First-principles data

amorphous InGaZnO4 of low density (4.75 g/cm³), O atom (bonded to 1 In and 2 Zn; 3.57 Å from the defect) at an O vacancy holding one H (charge -1; as H on metal; the missing O was bonded to 1 In, 1 Ga and 1 Zn; nearest metals In at 2.0 Å, Zn at 2.0 Å, Ga at 2.0 Å, Ga at 3.0 Å and Zn at 3.7 Å)
functional: r²SCAN
remark: not checked against measurements; a learned potential made the glass; it may ionize in a larger cell; metals trap two of the electrons, and in HSE06 such forms are almost never as stable as charge +1; without the cell's charged background, about 0.2 eV higher per unit of positive charge; with the core hole its sign may differ
initial-state O 1s core-level shift (CLS) from the mean O binding energy in the defect-free film: -0.79 eV
initial-state ΔBE(O 1s) vs. the same atom without the defect: -0.16 eV